BaAl2 (Fd-3m), (111) surface, ending in half a plane of Al over Ba / r2SCAN / surface energy per unit area: 0.48 J/m²
monoclinic Na2ZnB6O11 (No. 15), (100) facet, terminated by a half layer of ZnO, with O beneath, from the bulk band edges / r2SCAN / VBM depth below vacuum: 7.18 eV
tetragonal lanthanum oxide fluoride, Co incorporated on the La sublattice / r2SCAN with HSE06 band edges / number of unpaired electrons per defect of charge +1: 3 / number of unpaired electrons per defect of charge 0: 2 / number of unpaired electrons per defect of charge -1: 1 / number of unpaired electrons per defect of charge -2: 2 / number of unpaired electrons per defect of charge -3: 1 / number of unpaired electrons per defect of charge -4: 2
NaCl-type thorium monoantimonide (110), terminated by ThSb over ThSb / r2SCAN+rVV10 / surface energy per unit area: 1.37 J/m²
Ge$_2$P$_2$S$_6$ (#7), S vacancy, crystallographic site 2a located at 0.97, 0.23, 0.55 / r2SCAN+rVV10 with HSE06 band edges (remark: further charges may be stable) / (-1/-2) CTL above the VBM: 2.51 eV / (-1/-2) CTL below the CBM: 0.38 eV
NaLi3Ge2 (Pnma), (001) surface, ending in Na over Ge / r2SCAN / work function Φ: 3.12 eV
boron subphosphide (#166), N incorporated on the P sublattice / r2SCAN with HSE06 band edges / 300 K emission peak width (FWHM) for capture of a VBM hole by the -1 charge state: 0.45 eV
Li4CaB10O16(OH)4 (Pnc2), Li on Ca's site / HSE06 (remark: further charges may be stable) / (0/-1) CTL above the VBM: 0.82 eV / (0/-1) CTL below the CBM: 6.04 eV
CuAu-I ordered In$_{0.5}$Ga$_{0.5}$As, Te incorporated on the As sublattice, modeled as an ordered alloy / HSE06 / total magnetization for charge state q = +1: 0 μB
2H-tungsten(IV) selenide (#194), Fe incorporated on the W sublattice, growth conditions giving the lowest defect formation energy / r2SCAN+rVV10 with HSE06 band edges / defect formation energy at the valence band maximum (q = -4): 7.36 eV
W$_4$Mo$_5$ (110) (#139), terminated by WMo$_2$ over W$_2$Mo / r2SCAN / outward relaxation of surface W atoms relative to the slab center: -0.09 Å / outward relaxation of surface Mo atoms relative to the slab center: -0.08 Å
wurtsalt ZnZrN$_2$, native N interstitial / r2SCAN with HSE06 band edges (remark: further charges may be stable) / E$_{ZPL}$ (electron capture, initial charge +1): 2.17 eV / reorganization energy for electron capture by the q = +1 defect: 0.90 eV / ⟨ħω⟩ (e⁻ capture, initial q = +1): 102 meV / classical activation energy for non-radiative electron capture by a centre of charge +1: 0.45 eV / PL band maximum ħω_max for radiative capture of a CBM electron in charge state +1: 1.27 eV / luminescence band width at 300 K for capture of an electron by the defect with charge +1: 0.73 eV